1. Cu8SiSe6 (space group Pmn21), Cu on Si's site: r²SCAN with HSE06 band edges (remark: further charges may be stable; By its imaginary polar vibration the perfect crystal would distort at 0 K, and these numbers are for the undistorted form) emission width at 300 K (hole capture at charge -2) 0.21 eV